Simulation summary

Task: estimate the ωB97M-V/SMD//B3LYP-D4 with 12 explicit outer waters result for aqueous [PtCl2(OH)2(H2O)2] (octahedral, singlet).
Answer: sum of IAO charges on the outer-shell water molecules 0.14 e

Task: estimate the ωB97M-V/SMD//B3LYP-D4 with 12 explicit outer waters result for aqueous [Mn(C3H2O4)(H2O)4] (octahedral, sextet, ligand bound by 2 carboxyl O; ligand, in any protonation state: malonate).
Answer: sum of IAO charges on the outer-shell water molecules 0.02 e